Calculated properties

We ran hybrid DFT (HSE06) on the N(i)–Zr(Hf) center in monoclinic HfO2 (P21/c, No. 14) (charge +2, spin 1/2, about C1 symmetry, nucleus: O with 1 N at 1.35 Å and 3 Hf at 2.21 to 2.43 Å, 1.35 Å from the atom with the most spin) and found that its ¹⁷O A-tensor eigenvalue of smallest magnitude is 8.07 MHz, its ¹⁷O A-tensor eigenvalue of intermediate magnitude is 10.5 MHz, its oxygen-17 hyperfine interaction tensor eigenvalue farthest from zero is -70.0 MHz and its core-polarization contribution to the ¹⁷O isotropic hyperfine coupling constant is 19.6 MHz.